ZrPtGe in P6$_{3}$mc, Ga$_{Ge}$, 1 out of 12; DFT-r2SCAN; substitutional energy: -0.3 eV
tetragonal CsZn4P2As in P4/mmm, Al-on-Zn substitution (AlZn), substituted fraction x = 1/16; DFT-HSE06; calculated maximum gap around the Fermi energy: 0.503 eV; calculated energy separation between the highest filled and lowest empty states: 0.000 eV